Computed values

PBEsol predicts that NbP4 (C2/c) has a formation energy from the elements of -0.43 eV/atom.

r²SCAN predicts that TiCo3 (R-3m) (remark: doubtful) has a density of states within about 0.4 eV of the Fermi energy of 0.872 states/eV per atom, a spin polarisation near the Fermi level of -75.08 % and a maximum atom-resolved spin moment of 1.463 μ_B.

HISS predicts that Sc4SbTe3 (I4/mmm) has a density of states within about 0.2 eV of the Fermi energy of 0.471 states/eV per atom.

HSE06 gives the (110) surface of TlPS3 (Immm) (10.2 Å film) an E_vac − E_VBM of 6.31 eV.